Computed values

When Pd6B (C2/c, no. 15) is calculated with N12, the D(E) averaged from about 0.4 eV below to about 0.4 eV above E_F is 0.975 states/eV per atom.
We ran r²SCAN+D3(BJ) on a v_{Ir}^{0} center (site 3 of 3) in Ca2Ir4ZnP3 (P-4m2, no. 115) (30-atom cell) and found that its D(E) averaged from about 0.4 eV below to about 0.4 eV above E_F is 0.331 states/eV per atom.
When TiHf2NbO8 (Cmmm) is calculated with optB88-vdW, the D(E) averaged from about 0.4 eV below to about 0.4 eV above E_F is 0.353 states/eV per atom, the spin polarisation near the Fermi level is 47.72 % and the largest on-site spin moment is 0.665 μB.
When a Zr_{La} center (15-fold site) in La3AlO (Cmcm, no. 63) (1 in 18) is calculated with r²SCAN+rVV10, the D(E) averaged from about 0.4 eV below to about 0.4 eV above E_F is 0.768 states/eV per atom.
When Y substituting for Zr (site 2 of 3) in Zr3TiSb2As2 (P3m1) (1 in 12) is calculated with r²SCAN+SOC, the D(E) averaged from about 0.4 eV below to about 0.4 eV above E_F is 0.400 states/eV per atom.
We ran DFT (PBEsol) on Rh3AlPt23 (Imm2, no. 44) and found that its D(E) averaged from about 0.4 eV below to about 0.4 eV above E_F is 1.359 states/eV per atom.
We ran vdW-DF-cx on a Ti_{Lu} center (8-fold site) in Lu5Sn3 (P63/mcm, no. 193) (10% Ti) and found that its D(E) averaged from about 0.4 eV below to about 0.4 eV above E_F is 0.664 states/eV per atom and its spin polarisation near the Fermi level is 5.96 %.
We ran r²SCAN+SOC on a W_{Au} center in blue gold (AuIn2) (1 in 8) and found that its D(E) averaged from about 0.4 eV below to about 0.4 eV above E_F is 0.367 states/eV per atom.
We ran r²SCAN+rVV10 on a W_{Ti} center in Ti2V3Fe (R-3m, no. 166) (1 in 8) and found that its D(E) averaged from about 0.4 eV below to about 0.4 eV above E_F is 0.740 states/eV per atom.
When HfCoSi (Pnma, no. 62) is calculated with HSE06 hybrid DFT, the D(E) averaged from about 0.4 eV below to about 0.4 eV above E_F is 0.476 states/eV per atom.
We ran r2SCAN meta-GGA on Si4CSnGe2 (Cm, no. 8) and found that its D(E) averaged from about 0.4 eV below to about 0.4 eV above E_F is 0.124 states/eV per atom, its isotropic shear modulus μ (Hill approximation) is 53.70 GPa, its Hill Young's modulus E_H is 133.8 GPa, its maximum zone-centre phonon frequency ω_max of the modelled cell is 615.7 1/cm, its polycrystalline Poisson's ratio ν (Hill average) is 0.246 and its Vickers hardness (empirical model) is 8.109 GPa.
When a neutral Si-on-Ge antisite (6-fold site) in ZrNi3Ge2Si2 (Pm) (32-atom cell) is calculated with r2SCAN meta-GGA, the D(E) averaged from about 0.4 eV below to about 0.4 eV above E_F is 0.399 states/eV per atom.
We ran r²SCAN+SOC on a Mg_{Sc} center (next to 6 Ga, 2 Mn and 6 Sc) in Sc6MnGa5 (Immm, no. 71) (1 in 12) and found that its D(E) averaged from about 0.4 eV below to about 0.4 eV above E_F is 0.383 states/eV per atom.
When a Cd_{Sn} center in Y4Zn3Sn (R-3m, no. 166) (25% Cd) is calculated with AM05, the D(E) averaged from about 0.4 eV below to about 0.4 eV above E_F is 0.764 states/eV per atom.
We ran HSE06 hybrid DFT on a neutral Sc-on-Sn antisite (next to 4 Sc and 8 Sn) in LaScSn6 (P4/mmm) (32-atom cell) and found that its D(E) averaged from about 0.4 eV below to about 0.4 eV above E_F is 0.472 states/eV per atom.
We ran DFT (PBEsol) on BaMnCoP2 (I-4m2, no. 119) and found that its D(E) averaged from about 0.4 eV below to about 0.4 eV above E_F is 0.618 states/eV per atom, its isotropic shear modulus μ (Hill approximation) is 60.84 GPa, its Hill Young's modulus E_H is 151.0 GPa, its second-order elastic constant C11 is 201.0 GPa, its second-order elastic constant C12 is 65.65 GPa and its second-order elastic constant C13 is 62.68 GPa.